Calculated properties

formula	case	functional	remark	common logarithm of the rate coefficient in s⁻¹ for crossing the barrier from the adsorbed state at 25 °C	common logarithm of the rate coefficient in s⁻¹ for crossing the barrier from the adsorbed state at 250 °C	common logarithm of the rate coefficient in s⁻¹ for crossing the barrier from the adsorbed state at 600 °C
Ge(111) surface with each topmost Ge atom bonded to one H atom	etch step (*Ge)2GeF2 + HF(g) + H2O(g) → (*Ge)GeF3 + *GeH + H2O(g) (HF breaking the Ge-Ge back bond, with H2O as the proton's relay; once the site has reacted with 1 HF), 1.25 nm² cell	transition-state theory on HSE06-D3(BJ)//r²SCAN+rVV10	r2SCAN+rVV10 missed its lab check on barriers; a lower path may exist	-23.3	-8.4	-0.5